Calculated properties

r2SCAN+rVV10 predicts that CsRb2HTe (P4/mmm) has an energy spacing of the two uppermost valence bands of 0.00 eV.

r2SCAN + spin-orbit coupling predicts that RbCrSnO<sub>4</sub> (Pm, No. 6) has a magneto-crystalline anisotropy energy density K<sub>MCA</sub> of 0.097 MJ/m³ and a magnetocrystalline anisotropy energy of 0.066 meV per magnetic atom.

DFT-r2SCAN predicts that Sc<sub>6</sub>Mg<sub>2</sub>Co (Amm2, No. 38) has a number of interstitial electrons per formula unit of 0.51.

DFT-r2SCAN gives Ag<sub>2</sub>HgF<sub>8</sub> (P4/mcc, No. 124) a conduction-band density-of-states effective mass of 2.4 m0, a conduction band effective density of states N<sub>c</sub> at 300 K of 9.6e+19 per cm³, an energy separation to the next conduction band of 0.33 eV, a m<sub>h</sub> of 3.0 m0, a hole DOS mass m<sub>dh</sub> of 4.5 m0 and a valence band effective density of states N<sub>v</sub> at 300 K of 2.4e+20 per cm³.

DFT-r2SCAN gives Sc2MgSn (P4/mmm) a cell volume per atom of 22.3 A^3/atom.

DFT-r2SCAN gives KGeH3 (Pnma) an energy spacing of the two uppermost valence bands of 0.00 eV.

r2SCAN+U+rVV10 predicts that CuFe2Cl8 (C2/m) has an E_above_hull of 88 meV/atom and a crystallographic density D<sub>x</sub> of 2.80 g/cm3.

r2SCAN+rVV10 predicts that BaAg2SnTe4 (I222) has a L* of 67, an a* coordinate in CIELAB color space of -6, a b* (CIELAB color) of 4 and a C*<sub>ab</sub> of 7.

r2SCAN+rVV10 gives CaZrCl<sub>6</sub> (P-31c, No. 163) a minimum zirconium–chlorine bond distance d<sub>min</sub> of 2.47 Å and a minimum calcium–chlorine bond distance d<sub>min</sub> of 2.73 Å.

DFT-r2SCAN predicts that La<sub>4</sub>Rh<sub>3</sub>Pt (Pmm2, No. 25) has a N(E<sub>F</sub>) with SOC of 0.42 per eV per atom and a cohesive energy with SOC of 5.43 eV per atom.

DFT-r2SCAN predicts that Zr3NiPtAuZn3 (P-6) has an ε′(633 nm) of 2.5 and an imaginary relative permittivity (2nk) at 633 nm of 32.

DFT-r2SCAN predicts that KMgGaF6 (Imma) has an effective mass of electrons of 0.58 m0.

DFT-r2SCAN predicts that MnPt4Cu4 (I4/mmm) has an ε′(633 nm) of -8.3 and an imaginary relative permittivity (2nk) at 633 nm of 22.

DFT-r2SCAN predicts that SrAg<sub>2</sub>Zn<sub>10</sub> (Fmmm, No. 69) has an interband part of Im ε(ω) at a photon energy of 0.5 eV of 129, an interband part of Im ε(ω) at a photon energy of 0.75 eV of 78, an interband part of Im ε(ω) at a photon energy of 1 eV of 44, an interband part of Im ε(ω) at a photon energy of 1.25 eV of 29, an interband part of Im ε(ω) at a photon energy of 1.5 eV of 26 and an interband part of Im ε(ω) at a photon energy of 2 eV of 18.

r2SCAN+rVV10 predicts that La<sub>4</sub>As<sub>2</sub>S<sub>9</sub> (Pbcn, No. 60) has a conduction-band density-of-states effective mass of 2.9 m0, a conduction band effective density of states N<sub>c</sub> at 300 K of 1.3e+20 per cm³, an energy separation to the next conduction band of 0.00 eV, a m<sub>h</sub> of 2.3 m0, a hole DOS mass m<sub>dh</sub> of 2.0 m0 and a valence band effective density of states N<sub>v</sub> at 300 K of 7.1e+19 per cm³.

r2SCAN+U predicts that Ba<sub>3</sub>TiNb<sub>2</sub>O<sub>9</sub> (P-3m1, No. 164) has a ρλ figure of merit along the worst transport axis of 26.7 ×10⁻¹⁶ Ω m².

DFT-r2SCAN predicts that ordered Hg<sub>0.5</sub>Zn<sub>0.5</sub>S (Pna2<sub>1</sub>, No. 33) has an electron effective mass along c of 0.12 m0, a conduction-band effective mass along b of 0.13 m0 and a conduction-band effective mass along a of 0.14 m0.

DFT-r2SCAN gives LaMn<sub>4</sub>Al<sub>8</sub> (I4/mmm, No. 139) a number of 3p electrons per aluminum atom in filled states of 2.3 and an occupied Al 3p band centre relative to E<sub>F</sub> of -3.56 eV.

DFT-r2SCAN gives DyCu₄Au (F4̄3m) (remark: metallic, and in good metals electrons carry most of the heat) a Pugh's ratio B/G of 2.99, a longitudinal wave velocity of 4.08 km/s, a transverse sound velocity of 1.96 km/s, a Debye-averaged speed of sound of 2.21 km/s, a Debye temperature of 269 K and a minimum lattice thermal conductivity of 0.75 W/m·K.

r2SCAN + spin-orbit coupling predicts that jeppeite (K2Ti6O13) (C2/m) has a magnitude of the valence-band spin splitting of 0.00 meV, a valence-band spin-splitting strength α<sub>v</sub> of 0.00 eV Å, a spin splitting of the conduction band of 0.00 meV and a conduction-band spin-splitting coefficient α of 0.00 eV Å.

r2SCAN + spin-orbit coupling gives PbSnCl<sub>6</sub> (R-3, No. 148) a magnitude of the valence-band spin splitting of 0.00 meV, a valence-band spin-splitting strength α<sub>v</sub> of 0.00 eV Å, a spin splitting of the conduction band of 0.00 meV and a conduction-band spin-splitting coefficient α of 0.00 eV Å.

r2SCAN+rVV10 gives Hf<sub>3</sub>NbSe<sub>8</sub> (R-3m, No. 166) a magnetic moment of 0.00 μB per atom.

r2SCAN+U+rVV10 gives Tl3PbMn2Cl9 (P-3m1) a maximum integrated spin magnetization within an atomic sphere of 4.41 μB.

DFT-r2SCAN gives ScHf6Zr (Amm2) a σ<sub>abs</sub>/V for a small spherical nanoparticle in water at λ = 400–700 nm of 12 μm²/μm³ and a σ<sub>abs</sub>/V for a small spherical nanoparticle in water at λ = 700–1350 nm of 4.8 μm²/μm³.

r2SCAN+rVV10 gives RbTl<sub>2</sub>InCl<sub>6</sub> (R-3, No. 148) an effective mass of electrons of 5.10 m0.

r2SCAN+rVV10 gives K2PuTiTe4 (P2/m) a minimum titanium–tellurium bond distance d<sub>min</sub> of 2.88 Å, a minimum plutonium–tellurium bond distance d<sub>min</sub> of 3.11 Å and a minimum potassium–tellurium bond distance d<sub>min</sub> of 3.40 Å.

r2SCAN+rVV10 predicts that Ti3SbS8 (R-3m) has a mean atoms-in-molecules (AIM) basin volume for Ti of 8.9 Å³, a mean atoms-in-molecules (AIM) basin volume for Sb of 15.3 Å³ and a mean atoms-in-molecules (AIM) basin volume for S of 26.3 Å³.

r2SCAN+rVV10 predicts that Rb2Sc2PaSe6 (C2/m) has a mean atoms-in-molecules (AIM) basin volume for Rb of 28.9 Å³, a mean atoms-in-molecules (AIM) basin volume for Sc of 11.0 Å³, a mean atoms-in-molecules (AIM) basin volume for Pa of 21.1 Å³ and a mean atoms-in-molecules (AIM) basin volume for Se of 37.2 Å³.

DFT-r2SCAN gives SrAl<sub>2</sub>Sn<sub>2</sub> (P-3m1, No. 164) a minimum aluminum–tin bond distance d<sub>min</sub> of 2.75 Å and a minimum strontium–tin bond distance d<sub>min</sub> of 3.36 Å.

r2SCAN + spin-orbit coupling gives GaHfCl<sub>5</sub> (C2/c, No. 15) a magnitude of the valence-band spin splitting of 0.00 meV, a valence-band spin-splitting strength α<sub>v</sub> of 0.00 eV Å, a spin splitting of the conduction band of 0.00 meV and a conduction-band spin-splitting coefficient α of 0.00 eV Å.

r2SCAN+rVV10 predicts that Ba<sub>7</sub>As<sub>4</sub>O (C2/m, No. 12) has a number of 2p electrons per oxygen atom in filled states of 5.3 and an O 2p-band center vs. VBM (occupied states) of -2.17 eV.

DFT-r2SCAN gives VIr (Cmmm, No. 65) an average net Bader charge per V atom of 1.20 e and an average net Bader charge per Ir atom of -1.20 e.